DFT results

crystal  system  theory  remark  result
gas-phase reaction Mo(MeCp)(CO)(NO) + Si(OH)(NH2)3 → MoH(OSi(NH2)3)(MeCp)(CO)(NO)  second reactant: a molecular model of a silanol on nitride; surface modeled: silicon nitride  PW6B95-D3(BJ)//ωB97X-D3(BJ)  not checked against measurements  activation enthalpy at 298 K (from separated reactants, singlet path) -20.7 kJ/mol
gas-phase protolysis Pt(CH3)2(cod) + HCOOH → Pt(HCOO)(CH3)(cod) + CH4  cod: 1,5-cyclooctadiene  r2SCAN-D4//ωB97X-D3(BJ)  the same calculation in ωB97M-V missed its lab check on activation energies  activation enthalpy at 298 K (from separated reactants, singlet path) 57.1 kJ/mol
gas-phase reaction ZrMe4 + H2O → ZrMe3(OH) + CH4  -  ωB97M(2)//PBE0-D3(BJ)  not checked against measurements; the reactants first form a complex; the barrier from the reactants' complex may be much higher  activation enthalpy at 298 K (one step, from separated reactants) -13.6 kJ/mol
the gas-phase reaction Hf(OMe)4 + H2S → Hf(OMe)3(SH) + MeOH  -  ωB97M(2)//PBE0-D3(BJ)  not checked against measurements; the saddle lies below the separated products; the barrier from the reactants' complex may be much higher  activation enthalpy at 298 K (one step, from separated reactants) 12.8 kJ/mol